Calculated properties

| Formula | Symmetry | Case | Method | Result |
|---|---|---|---|---|
| tetragonal YHfZn2 | P4/mmm | - | PBEsol | softest optical mode frequency at q = 0 (negative if unstable) 103.7 1/cm; phonon-limited in-plane resistivity ρab at 300 K 44.08 μΩ·cm; 300 K lattice-scattering resistivity along c 98.79 μΩ·cm; λe-ph 0.373; electron mean free path at 300 K 3.601 nm |
| Mo2P3 | P-6m2 | +2.25% biaxial strain in the (0001) plane, other dimensions held | r2SCAN | softest optical mode frequency at q = 0 (negative if unstable) 141.2 1/cm |
| tetragonal KLiO | P4/nmm | - | PET-OMat-S (machine-learned potential) | softest optical mode frequency at q = 0 (negative if unstable) 119.8 1/cm |
| Cs2SeI4 | I4/mmm | - | PET-MAD-S 1.6 (machine-learned potential) | softest optical mode frequency at q = 0 (negative if unstable) 13.36 1/cm |
| monoclinic Ti2TaAl3 | P2/m | - | MACE-MPA-0 (machine-learned potential) | softest optical mode frequency at q = 0 (negative if unstable) 97.83 1/cm |
| Cu3N | Pm-3m | +2.25% biaxial strain in the (001) plane | r2SCAN | softest optical mode frequency at q = 0 (negative if unstable) 89.24 1/cm |
| tetragonal Cs2VOF5 | I4mm | - | MACE-MPA-0 (machine-learned potential) | softest optical mode frequency at q = 0 (negative if unstable) 16.98 1/cm |
| trigonal HfMoSe3Te | P3m1 | - | rev-vdW-DF2 | softest optical mode frequency at q = 0 (negative if unstable) 24.18 1/cm |